formula & space group & case & functional & remark & result \\
\hline
4H-SiC & - & nitrogen–titanium defect pair (Nᵢ–Ti_Si), 4H polytype, charge +2, spin 1/2, on the quasi-cubic site of Si, about Cs symmetry, nucleus: C with 3 Si at 1.85 to 1.87 Å and 1 Ti at 1.96 Å, 2.71 Å from the atom with the most spin, mean of 2 alike & DD-PBE0 on HSE06 geometries & - & isotropic HFCC for ¹³C 10.6 MHz; ¹³C anisotropic hyperfine parameter b (A∥ = a + 2b) 3.84 MHz; Voronoi atomic spin population ρ 0.031 electrons \\
C & Fd-3m, No. 227 & hafnium at a substitutional site, charge -1, spin 1/2, about D2d symmetry, nucleus: C with 4 C at 1.53 to 1.55 Å, 4.38 Å from the atom with the most spin, mean of 8 alike & r²SCAN on HSE06 geometries & in a test radical the isotropic part was over 25% off the all-electron value & isotropic HFCC for ¹³C 8.39 MHz; ¹³C anisotropic hyperfine parameter b (A∥ = a + 2b) 0.35 MHz \\